Calculations on LiCaPtIn in F-43m with HSE06 yield a theoretical electronic band gap of 0.00 eV.

With r2SCAN, we obtain for Pt5Si9 in P6_3/mmc a theoretical electronic band gap of 0.00 eV.

With HSE06, we obtain for Cs2GaReN4 in I-4 a theoretical electronic band gap of 3.46 eV.

With HSE06, we obtain for Tl2Mg2S3 in R-3m a theoretical electronic band gap of 1.76 eV.